We ran r²SCAN+rVV10//rev-vdW-DF2 on the reaction Mo((CH3)3CN)2(N(CH3)2)2* → Mo((CH3)3CN)(N(CH3)2)2* + (CH3)3CN* on Si-terminated Mo3Si(110) (remark: this method puts whole depositions too far uphill) and found that its energy change of the surface reaction, each species adsorbed on its own is -0.77 eV.
We ran DFT (LDA) on LaLuO₃ crystallized in a perovskite lattice ((001) film at +1% biaxial strain, space group P21/m) (remark: not checked against measurements) and found that its strain energy relative to the unstrained cell is 12.2 meV per formula unit and its mean in-plane stress (positive for tension) is 2.8 GPa.
We ran DFT-HSE06 on P42/nmc tetragonal HfO₂, Ba on 9.38% of cation sites, compensating O vacancies on 4.69% of O sites (stress-free, one quasi-random Hf29Ba3O61 cell) (remark: not checked against measurements; the tetragonal cell is distorted, and is tetragonal only on average) and found that its ε_∞ (mean) is 4.32.
We ran DFT-HSE06 on Ti on C's site in 3C-SiC (F-43m) (remark: a lower state may be missing; this method missed its lab check) and found that its lowest stable defect charge state is 0.00 e.
We ran r²SCAN ΔSCF on HSE06 geometries on an O atom (bonded to 4 Hf at 2.09 to 2.26 Å; 5.3 Å into the orthorhombic HfO2 from the interface) in a stack of orthorhombic-phase (100) HfO₂ on top of a-SiO₂ (remark: atoms' shifts narrowly missed their lab check; one small model of the interface) and found that its ΔE_B(O 1s) relative to the average in the orthorhombic HfO₂ interior is 0.26 eV.
We ran scalar-relativistic CCSD(T) on an isolated pair of neutral Cd and Re atoms (lowest electronic state found, head-on collision, by centre-of-mass energy) (remark: not checked against measurements; lacks spin-orbit coupling, which matters here) and found that its closest-approach distance at 3 eV is 2.163 Å, its closest-approach distance at 10 eV is 1.843 Å, its closest-approach distance at 30 eV is 1.545 Å and its closest-approach distance at 100 eV is 1.232 Å.
When wurtzite-structure Al₀.₇₅Sc₀.₂₅N containing 2.08 at.% zinc and 2.08 at.% hafnium relative to total cations (stress-free, one quasi-random Al34Sc12HfZnN48 cell) is calculated with DFT-HSE06, the ε_⊥^S (static, E ⊥ c) is 9.08 and the ε_33^S (static) is 12.13.
We ran r²SCAN+rVV10 on a surface O atom (bonded to 5 La; 2.0 Å below the adsorbate-free surface's top heavy atom) beside the adsorbed product of the step HfCl4 → HfCl3* + Cl* on bare hexagonal La₂O₃(0001) surface (coverage 0.83 per nm²) (remark: the product may have lower forms) and found that its min. O-La bond distance is 2.35 Å and its longest O–La bond length is 3.02 Å.
We ran r²SCAN with semicore states on a Zn atom (bonded to 4 O at 1.91 to 2.02 Å) in low-density amorphous structure of InGaZnO₄ at 4.75 grams per cubic centimetre (defect-free, quenched sample 2) (remark: such values missed their lab check; a learned potential made the glass) and found that its ⁶⁷Zn quadrupolar coupling constant C_Q is -22.1 MHz.
When an O atom (bonded to 3 Ga; 3.43 Å from the defect) at interstitial H (charge +1; as a hydroxyl; nearest metals Ga at 2.3 Å, Ga at 2.4 Å, Ga at 2.4 Å, Ga at 2.8 Å and Ga at 3.0 Å) in amorphous Ga₂O₃ is calculated with DFT-r2SCAN (remark: such values missed their lab check; a learned potential made the glass), the ¹⁷O QCC (C_Q) is 4.34 MHz and the quadrupolar asymmetry is 0.10.
We ran harmonic transition-state theory on rev-vdW-DF2 on Mo(NH₃)Cl₂* → Mo(NH₂)Cl₂* + H* on the Mo/N-terminated β-Mo₂N(001) surface (remark: this method missed its lab check on barriers; a much lower path may exist) and found that its log₁₀ of the forward rate constant k_f (s⁻¹) at 200 °C is 0.7, its log₁₀ of the forward rate constant k_f (s⁻¹) at 300 °C is 2.7, its log₁₀ of the forward rate constant k_f (s⁻¹) at 400 °C is 4.2 and its log10 of the site-normalized backward rate constant in s⁻¹ at unit coverages, 300 °C is -1.8.
When O₂ adsorbed on the Al/Sc-terminated Al₃Sc(111) surface is calculated with rev-vdW-DF2 (remark: this method missed its lab check; some starts fell apart, so it may be short-lived), the chemisorption or physisorption energy (negative if bound) is -3.69 eV and the formation energy referenced to gas-phase H₂O and H₂ is 1.16 eV.
We ran ωB97M-V//r²SCAN+rVV10 on AlCl₃/α-cristobalite SiO₂(101) with 4.9 Si–CH₃ nm⁻² (coverage 0.61 per nm², intact) (remark: not checked against measurements; counts from the monomer, though the vapour can be largely dimers) and found that its E_slab+ads − E_slab − E_ads,free is -0.91 eV.
We ran r²SCAN+rVV10 on the reaction [C2H3O2]* + Ru(tmm)(CO)3 → [C2H3O2]Ru(tmm)(CO)2* + CO (Ru(tmm)(CO)3 = tricarbonyl(trimethylenemethane)ruthenium) at a full inhibitor layer of acetic acid (bound by AcOH + OH* → C2H3O2* + H2O; 4.1 per nm²), less one molecule per cell, on amorphous TiO₂ film surface with an areal OH density of 4.1/nm² (1.46 nm² cell) (remark: an unconfirmed saddle; one patch of a glass that a learned potential made) and found that its Bader charge of the reacting O atom at the transition state is -1.24 e, its Bader charge of the reacting Ru atom at the transition state is 0.89 e and its Bader charge of the reacting C atom at the transition state is 1.15 e.
When a single Ru dopant replacing a host atom 2.2 Å under the Ir(111) surface is calculated with rev-vdW-DF2 (remark: this method missed its lab check on pure metals), the energy to replace one iridium atom with ruthenium using the elemental solids as reservoirs is -0.29 eV and the E_seg (vs. equivalent site 4.4 Å deep, negative when this site is preferred) is -0.12 eV.
When the reaction Al(CH3CH(CH2)CH3)(Me-amd)* → Al(Me-amd)* + CH3CH(CH2)CH3* on Al/Rh-terminated RhAl(110) (Me-amd: N,N'-dimethylacetamidinate) is calculated with harmonic transition-state theory on optB88-vdW//rev-vdW-DF2 (remark: the same calculation in rev-vdW-DF2 missed its lab check on barriers), the log₁₀ of the forward rate constant k_f (s⁻¹) at 200 °C is 6.3, the log₁₀ of the forward rate constant k_f (s⁻¹) at 300 °C is 7.7, the log₁₀ of the forward rate constant k_f (s⁻¹) at 400 °C is 8.6 and the log10 of the site-normalized backward rate constant in s⁻¹ at unit coverages, 300 °C is 8.1.
We ran transition-state theory on optB88-vdW//r²SCAN+rVV10 on RuO4 adsorbed on a full inhibitor layer of iodoethane (bound by EtI → C2H4* + I* + ½ H2; 2.5 per nm²) on bare Ru(0001) (1.57 nm² cell) (remark: not checked against measurements; its electronic state is in doubt; the inhibitors move aside, over an unknown barrier; with estimated vibrations) and found that its Arrhenius E_des for intact molecular desorption at 250 °C is 3.15 eV, its log10(k_des/s⁻¹) for molecular desorption at 150 °C is -19.9, its log10(k_des/s⁻¹) for molecular desorption at 250 °C is -12.7 and its log10(k_des/s⁻¹) for molecular desorption at 350 °C is -7.8.
When an O atom (bonded to 2 Ga and 1 Zn at 1.81 to 1.93 Å) in amorphous 2:1:2 indium-gallium-zinc oxide (defect-free, quenched sample 3) is calculated with r²SCAN with semicore states (remark: such values missed their lab check; a learned potential made the glass), the ¹⁷O QCC (C_Q) is 4.39 MHz.
When ReO(NH₂) → ReO + NH₂ (gas phase) is calculated with r²SCAN-D4//ωB97X-D3(BJ) (remark: not checked against measurements; a ground state's spin is unsure; lacks the spin-orbit correction), the bond dissociation energy at 0 K is 4.31 eV.
When polar orthorhombic (Pca21) Hf0.5Zr0.5O2 with Ti on 6.25% of the cation sites (clamped to the polar phase's (001) plane at +2% biaxial strain, in its own lowest orientation, one quasi-random Hf15Zr15Ti2O64 cell) is calculated with DFT-PBEsol (remark: not checked against measurements), the min(a_pc, b_pc, c_pc) is 4.963 Å, the intermediate pseudo-cubic cell parameter is 5.114 Å and the longest cell edge in the pseudocubic setting is 5.338 Å.
When the gas-phase reaction [HfF4]2 → 2 HfF4 is calculated with r²SCAN-D4//PBE0-D3(BJ) (remark: not checked against measurements), the ΔH_diss at 298 K is 97.3 kJ/mol.
We ran RPBE on r²SCAN+rVV10 geometries on a short-circuited Pt(001)/BaTiO₃(001)/Pt(001) capacitor with a tetragonal P4mm film (17 cation planes thick, ending in BaO, at -2% biaxial strain, fcc Pt strained to fit the film, abrupt single-domain model) (remark: the same calculation in HSE06 missed its lab check) and found that its electron barrier height for polarization directed away from the interface is 0.33 eV, its electron SBH at the interface on the head side of the polarization vector is 0.74 eV, its depth of the valence-band maximum below the electrode Fermi level (P away from the interface) is 1.63 eV and its φ_Bp at the interface where P points from the film into the electrode is 1.22 eV.
We ran a collision-limit estimate on PBE0-D3(BJ) on the gas-phase reaction HfMeCl3 → HfMeCl2 + Cl (remark: not checked against measurements) and found that its upper limit of log10 k∞ (k∞ in s⁻¹) at 200 °C is -39.3, its upper limit of log10 k∞ (k∞ in s⁻¹) at 300 °C is -29.4 and its upper limit of log10 k∞ (k∞ in s⁻¹) at 400 °C is -22.4.
We ran rev-vdW-DF2 on an ordered monolayer of the phosphonic acid C12H27O3P (R-PO(OH)2 → RPO3H* + H*, R = dodecyl, H* on a surface anion) on bare monoclinic HfO2(-111) (2.29 molecules per nm², 1 per cell) (remark: not checked against measurements; protons moved, so the layer isn't quite the equation's product) and found that its reaction energy per molecule relative to the uncoated surface and gas-phase molecules (negative = favorable) is -4.39 eV and its areal reaction energy ΔE/A (uncoated surface and gas as reference, ΔE < 0 favorable) is -10.1 eV/nm².
We ran PBEsol ΔSCF on r²SCAN+rVV10 geometries on an N atom (in C9H24HfN3; bonded to 2 C and Hf; one of 3 alike) of the adsorbed product of the step Si-H* + Hf(NEtMe)4 → Si-Hf(NEtMe)3* + HNEtMe on H-terminated Si₀.₅Ge₀.₅(100)-(2×1) (one H per dimer atom) (coverage 0.82 per nm²) (remark: not checked against measurements; one random arrangement of the alloy; the product may have lower forms) and found that its E_B(N 1s) − E_B(N 1s of N bonded to 2 C and one Hf in gaseous TEMAH) is -0.08 eV.
We ran r²SCAN with HSE06 band edges on a gold-on-gallium substitution in CuAu-I GaAlAs₂ (an ordered alloy, in the growth that favours it most, with chemical potentials relative to the elements of 0 eV for Au and -0.83 eV for Ga) (remark: the defect may not keep this charge in a larger cell; not checked against measurements) and found that its formation energy (charge +2, Fermi level at VBM) is 2.04 eV and its formation energy (charge +1, Fermi level at VBM) is 1.74 eV.
We ran r²SCAN+rVV10 on CH₃ substituting for S in freestanding monolayer 2H-MoS₂ (remark: the same atoms are lower as another defect; such values missed their lab check) and found that its (+/0) CTL above the VBM is 0.92 eV, its (+/0) CTL below the CBM is 0.85 eV, its (+1/0) charge transition level relative to the vacuum level is -5.24 eV, its (0/-) CTL above the VBM is 1.86 eV, its (0/-) CTL below the CBM is -0.09 eV and its (0/-1) charge transition level relative to the vacuum level is -4.30 eV.
We ran BEEF-vdW on rescaled rev-vdW-DF2 geometries on P substituting for one Ir atom at a depth of 4.4 Å in Al/Ir-terminated IrAl(110) (remark: the same calculation in rev-vdW-DF2 missed its lab check on pure metals) and found that its substitutional impurity formation energy (μ_P set by gaseous PH₃ minus 3/2 H₂, μ_Ir by bulk solid Ir) is 3.13 eV.
When the reaction Co(CO)3* + CO(g) → Co(CO)4* at the added Co atom (originally bonded to 3 Co) on Co(0001) with an adatom (1.31 nm² cell) is calculated with RPBE//r²SCAN+rVV10 (remark: not checked against measurements; a state may be metastable), the ligand-uptake reaction energy is -0.99 eV.
When the gas-phase reaction GaMe3(C2H4) → GaMe3 + C2H4 is calculated with r²SCAN-D4//PBE0-D3(BJ) (remark: this method missed its lab check; a ligand is only loosely held), the bond dissociation enthalpy at 298 K is 25.2 kJ/mol.
When the (112̄0) 180° domain wall in wurtzite Al₀.₈₃₃Ga₀.₁₆₇N (the armchair inversion boundary, one random arrangement of 240 sites) is calculated with r²SCAN+rVV10, the a-axis lattice parameter (single domain) is 3.115 Å and the single-domain lattice constant c is 5.012 Å.
We ran B2GP-PLYP-D3(BJ)//ωB97X-D3(BJ) on the dissociative attachment of a free electron to TiH₂F (gas phase, products TiHF⁻ and H) (remark: not checked against measurements; a ground state's spin is unsure) and found that its minimum energy thermochemically required for the reaction at 0 K is 2.05 eV.